r2SCAN gives Sn3PtCa4 (Pmm2, orthorhombic) an optical absorption per unit volume of a small spherical particle in water between 400 and 700 nm of 17 μm²/μm³ and an optical absorption per unit volume of a small spherical particle in water between 700 and 1350 nm of 7.7 μm²/μm³.